Calculations on PuOs2 in P63/mmc with PBEsol yield a density of states within about 0.4 eV of the Fermi level of 2.166 states/eV per atom, a spin polarisation near the Fermi level of 57.47 % and a largest spin moment on one atom of 4.678 μB. Calculations on UPt4B in P6/mmm (+0.5% biaxial strain in the (11-20) plane) with r2SCAN (remark: doubtful: the cells may be in different spin or electronic states, so their differences needn't come from the stated change) yield a density of states within about 0.4 eV of the Fermi level of 0.620 states/eV per atom, a spin polarisation near the Fermi level of 51.94 %, a largest spin moment on one atom of 2.510 μB and an energy relative to the unstrained cell of -14.21 meV/atom. With rev-vdW-DF2, we obtain for VMo2TaSe8 in P3m1 (on the lattice of VMo2TaS8) a density of states within about 0.4 eV of the Fermi level of 0.394 states/eV per atom, a spin polarisation near the Fermi level of -4.55 % and a largest spin moment on one atom of 0.605 μB. With PBEsol, we obtain for 9R-barium ruthenium trioxide in R-3m (+1.5% uniaxial strain along [1-100], other dimensions held) a density of states within about 0.4 eV of the Fermi level of 0.597 states/eV per atom, an energy relative to the unstrained cell of 1.535 meV/atom and a uniaxial stress, positive in tension of 2.715 GPa. Calculations on BaPtGe in P213 with LAK yield a density of states within about 0.4 eV of the Fermi level of 0.268 states/eV per atom. Calculations on Ge2Si11C in Imm2 (+1.6% biaxial strain in the (100) plane) with r2SCAN yield a density of states within about 0.4 eV of the Fermi level of 0.042 states/eV per atom, an energy relative to the unstrained cell of 6.592 meV/atom and a mean in-plane stress, positive in tension of 3.459 GPa. With r2SCAN-L, we obtain for bismuth iridate pyrochlore (+0.75% biaxial strain in the (111) plane) a density of states within about 0.4 eV of the Fermi level of 0.362 states/eV per atom, an energy relative to the unstrained cell of 1.260 meV/atom and a mean in-plane stress, positive in tension of 2.340 GPa. With TPSS, we obtain for FeBiO4 in I41md a density of states within about 0.4 eV of the Fermi level of 0.157 states/eV per atom, a spin polarisation near the Fermi level of -34.12 % and a largest spin moment on one atom of 2.718 μB.